DFT results

clean Si(001)-2x1 with its in-plane lattice constant changed by −3.0%, reaction C (adatom) + Si (top layer) → C (top layer) + Si (adatom) (an adatom's exchange into the top layer), 2.22 nm² cell | r2SCAN+rVV10 (remark: not checked against measurements) | forward activation energy: 1.12 eV | activation energy for the back reaction: 1.62 eV
reaction of [As(OH)3] with H⁺ and Cl⁻ in water to give [AsCl(OH)2] and H2O | ωB97M-V/SMD//B3LYP-D4 with 12 explicit outer waters (remark: not checked against measurements, and ωB97M-V/SMD's mean absolute error on binding constants is 1.8 log units; a structure keeps a stray imaginary mode) | log K at 25 °C: -2.8 | Δ_rG° at 25 °C: 16.3 kJ mol⁻¹
interstitial O near the SiO2/Si0.75Ge0.25(110) interface, with the Si0.75Ge0.25 strained to Si, 0.3 Å into the Si0.75Ge0.25 from interface 1, bonded to 2 Si at charge 0 | TASK (remark: one site in one model; shallow levels aren't counted) | q (E_VBM ≤ E_F ≤ E_CBM, Si0.75Ge0.25): 0.00 e
Ru(CH3)Cp(CO)2 adsorbed on Ru(0001) | detailed balance with unit sticking on optB88-vdW//rev-vdW-DF2 (remark: the same calculation in rev-vdW-DF2 missed its lab check on binding energies) | log10 k_des (s⁻¹) at 200 °C: -8.9 | log10 k_des (s⁻¹) at 300 °C: -4.1 | log10 k_des (s⁻¹) at 400 °C: -0.7
AlH(CH3)Cl* dissociation to AlH(CH3)* + Cl* on the NiAl(110) surface exposing both Al and Ni | harmonic transition-state theory on rev-vdW-DF2 (remark: this method missed its lab check on barriers) | lg(k_fwd/s⁻¹) at 200 °C: 7.0 | lg(k_fwd/s⁻¹) at 300 °C: 8.1 | lg(k_fwd/s⁻¹) at 400 °C: 8.8 | log10 of the reverse rate coefficient in s⁻¹ per surface site at 300 °C, for unit coverages of the reacting species: 11.3 | log10 of the reaction probability per gas-surface collision at 300 °C: 0.0
wurtzite-structure AlN with 8.33% of its cation sites occupied by Gd, (0001) film at +2% biaxial strain, one quasi-random Al44Gd4N48 cell | PBEsol (remark: not checked against measurements) | κ_⊥ (static, perpendicular to c, fixed strain): 9.46 | static dielectric constant along c at fixed strain: 11.64
hydroxylated wurtzite ZnO(0001), with 5.6 bridging OH per nm², reaction O-ZnEt* + O3 → O-Zn(OOOEt)* (oxidant's insertion; following O-H* + ZnEt2 → O-ZnEt* + C2H6; the grafted Zn is bonded to one O and one OH of the surface), 1.08 nm² cell | HSE06-D3(BJ)//r2SCAN+rVV10 (remark: not checked against measurements; the polar slab has an unscreened field) | energy of reaction, from isolated reactants to product: -3.14 eV
Ruddlesden-Popper Sr3Ti2O7 with 1 Pb for Sr in 2 formula units, stress-free, space group P1, the ideal Ruddlesden-Popper cell's axes a ≤ b | LDA (remark: the same calculation in PBEsol on the r2SCAN+rVV10 structure missed its lab check) | ε_∞ along a: 6.07 | clamped-ion permittivity along the b axis: 6.03 | optical dielectric constant along the c axis: 5.74
RuSi (ruthenium monosilicide) (space group Pm-3m), Ru_i | PBEsol (remark: not checked against measurements) | effective defect formation energy in the stoichiometric compound at 300 °C: 8.11 eV
AlHCl(ads) → AlH(ads) + Cl(ads) on the Ni(111) surface | RPBE//rev-vdW-DF2 (remark: this method puts whole depositions too far uphill) | surface reaction energy ΔE, each adsorbate in its own cell: -0.04 eV
amorphous Al2O3 between Ru(0001) electrodes, O atom (bonded to 1 Al at 1.75 Å and 3 Ru at 2.07 to 2.23 Å; 1.5 Å outside the electrode's outer plane) in a stack | LAK ΔSCF on r2SCAN geometries (remark: atoms' shifts narrowly missed their lab check; one small model of the interface; the stack has a lower, rebuilt form; the oxide's binding energies are probably too high) | O 1s CEBE (zero at E_F, scale calibrated to one measured line): 530.38 eV
a regular Hf-O bond near the interface of amorphous HfO2 on amorphous InGaZnO4, 2.3 Å into the amorphous HfO2 from interface 1, total charge 0, reaction: Hf-O + H2 → Hf-H + H-O | HSE06 (remark: one path at one site in one model; not checked against measurements) | forward activation energy: 0.37 eV | barrier height for the reverse reaction: 0.45 eV | ΔE_rxn: -0.08 eV
Si–N bond cleavage by HF together with H3O⁺ in the silicon nitride cluster model Si(NHSiH3)(NH2)2-NHSiH3 in aqueous solution, 3 further explicit waters, etchant at 1 mol/L, its parts already together, associative path | r2SCAN-D4/SMD//B3LYP-D4 (remark: this method missed its lab check) | ΔG‡ of TS4 measured from the separated reactants at 25 °C (step with 2 H transfers): -64.1 kJ mol⁻¹ | free energy of the adduct INT4 relative to the isolated reactants at 25 °C: -123.1 kJ mol⁻¹ | G(TS5, Si–N cleavage) − G(separated reactants) at 25 °C: -89.2 kJ mol⁻¹ | ΔG_PC relative to isolated reactants (T = 25 °C): -133.0 kJ mol⁻¹
amorphous SiO2 film surface with an areal OH density of 4.1/nm², MoO2Cl2 adsorbed on a full inhibitor layer of (diethylamino)trimethylsilane (bound by SiMe3(NEt2) + H* → SiC3H9* + C4H11N; 2.8 per nm²), 1.45 nm² cell | optB88-vdW//r2SCAN+rVV10 (remark: not checked against measurements; one patch of a glass that a learned potential made; the slab has a lower form) | energy change on adsorption of the intact molecule (negative if bound): -0.61 eV
decomposition of surface-bound Si2H6 to surface-bound SiH3SiH2 and H on Mo(110) with 10.7 coadsorbed F atoms per nm², 1.12 nm² cell | harmonic transition-state theory on optB88-vdW//rev-vdW-DF2 (remark: the same calculation in rev-vdW-DF2 missed its lab check on clean surfaces' barriers; the layer rearranges into a higher form than its reference, and a lower one may exist; the layer has a lower arrangement that the search missed) | log10 of the reverse rate coefficient in s⁻¹ per surface site at 300 °C, for unit coverages of the reacting species: -4.0
WSi2 (tungsten disilicide) (space group I4/mmm), (100) face, C11b structure, 16.1 Å slab, relaxed in the 1×1 cell, cut between atomic planes 1.61 Å apart, with W and Si outermost on both sides, for the Si atom 0.46 Å below the outermost atom | r2SCAN | outward relaxation relative to the bulk-terminated position: -0.12 Å | lateral atomic relaxation from the bulk-truncated position: 0.11 Å | QTAIM atomic charge: -0.05 e | minimum Si-Si distance: 2.464 Å